r2SCAN+rVV10 run on stannite-type Cu2HgSiTe4 finished: r2SCAN phonon thermal conductivity in the a direction at 300 K from Boltzmann transport theory = 2.81 W m-1 K-1, κ_ph(300 K) parallel to b from the Peierls–Boltzmann equation at the r²SCAN level = 2.81 W m-1 K-1, κ_L along c at 300 K (r2SCAN-BTE) = 2.21 W m-1 K-1, Λ_50 at 300 K (phonon BTE, r2SCAN) = 83.2 nm, isotropic average of the lattice thermal conductivity tensor at 300 K without isotopic disorder (phonon Boltzmann equation, r2SCAN meta-GGA) = 2.64 W m-1 K-1, four-phonon scattering rate of heat-carrying phonons normalized to their total rate at 300 K (Boltzmann equation, r2SCAN functional) = 22.4 %
r2SCAN, for one domain at 0 K run on Y9Al5S21 [R3, no. 146] finished: magnitude of the longitudinal piezoelectric coefficient d_33 along c = 11.2 pC/N
DFT-r2SCAN run on Mg2Pt3O8 [R-3m, no. 166] finished: shear modulus of elasticity = 43 GPa, E-modulus = 119 GPa
DFT-r2SCAN run on MgZn2Te3 [Cc] finished: r2SCAN phonon thermal conductivity in the a direction at 300 K from Boltzmann transport theory = 12.47 W m-1 K-1, κ_ph(300 K) parallel to b from the Peierls–Boltzmann equation at the r²SCAN level = 11.74 W m-1 K-1, κ_L along c at 300 K (r2SCAN-BTE) = 12.26 W m-1 K-1, Λ_50 at 300 K (phonon BTE, r2SCAN) = 400.6 nm, isotropic average of the lattice thermal conductivity tensor at 300 K without isotopic disorder (phonon Boltzmann equation, r2SCAN meta-GGA) = 12.36 W m-1 K-1, four-phonon scattering rate of heat-carrying phonons normalized to their total rate at 300 K (Boltzmann equation, r2SCAN functional) = 18.0 %
r2SCAN with independent particles and HSE06's gap, at 589 nm run on ilmenite-type MnGeO3 [R-3] finished: birefringence at 589 nm (if below the direct band gap) = 0.022, sub-direct-gap refractive index n(589 nm) = 1.98
DFT-HSE06 run on Cd2GeS4 [I-42m] finished: magnetic moment = 0.00 μB per atom
G₀W₀@r2SCAN run on KMg2FeAlSi3O12 [P1, no. 1], start: r²SCAN finished: fundamental gap from single-shot GW on top of r²SCAN = 4.06 eV, minimum direct quasiparticle gap within a single spin channel (G_0W_0, r²SCAN starting point) = 4.24 eV, exchange splitting of the conduction band minimum from G0W0 on top of r2SCAN = 0.17 eV, energy separation between the spin-up and spin-down valence band maxima in single-shot GW starting from r2SCAN = 0.20 eV
DFT-HSE06 run on Dy2O2(CO3) [Cmcm, no. 63] (remark: 4f moments left out) finished: magnetic moment = 0.00 μB per atom
r2SCAN+DMFT at 600 K with a fixed double counting, paramagnetic, from the conductivity under 0.5 eV run on Fe14CoGa [Cmmm, no. 65] finished: DMFT plasma energy from the partial conductivity sum rule with a cutoff of 0.5 eV = 5.05 eV
DFT-r2SCAN run on Th4Ge3S [R-3m] finished: ⟨ε_2^inter⟩ (λ = 800–2500 nm) = 14.2, mean absorption cross section per unit volume of a small sphere in water at wavelengths from 700 to 1350 nm = 7.5 μm² per μm³, mean absorption cross section per unit volume of a small sphere in water at wavelengths from 400 to 700 nm = 13.7 μm² per μm³
r2SCAN, harmonic run on Li2AgGa2 [R-3m, no. 166] finished: frequency of the lowest-lying optic mode at the Brillouin-zone centre (r²SCAN, imaginary taken as negative) = 111 1/cm, r2SCAN maximum zone-center phonon frequency without the nonanalytic correction = 379 1/cm, minimum r2SCAN phonon frequency at cell-doubling zone-boundary points (negative if imaginary) = 46 1/cm, softest unstable phonon frequency calculated with the r2SCAN functional (negative, or 0 if there is none) = 0 1/cm, r²SCAN maximum phonon frequency ω_max = 390 1/cm, average phonon frequency (r2SCAN) = 196 1/cm
AMSET (on r2SCAN's bands) run on Ba2PbO3 [P-1, no. 2] finished: electron drift mobility in the photodiode = 8.9 cm2/V·s, hole mobility in the photodiode = 2.4 cm2/V·s
r2SCAN+rVV10 run on Al2Si2O7 [C2/c, no. 15] finished: highest principal lattice thermal conductivity (LTC) at 300 K from an r2SCAN phonon BTE calculation = 23.03 W m-1 K-1, κ_L enhancement of the isotopically pure crystal over natural abundance at 300 K in r2SCAN with van der Waals interactions = 0.27 %
DFT-r2SCAN run on Ba2Mg3H10 [C2/m, no. 12] finished: volumetric mass density = 3.12 g/cc, formation energy ΔE_cp relative to the most competing phases = -2 meV/atom, energy of cohesion = 2.64 eV per atom
r2SCAN's bands fitted to HSE06's (with spin-orbit coupling) run on ordered Cd0.2Zn0.8Te [I-4, no. 82], temperature: 600, bands: hse06, carriers: electrons, doping: 19 finished: electronic band gap used (HSE06 hybrid functional, spin-orbit effects included) = 1.69 eV
DFT-r2SCAN run on CaRh2Si [Pnma, no. 62], (011) surface plane finished: surface energy γ = 1.27 J/m²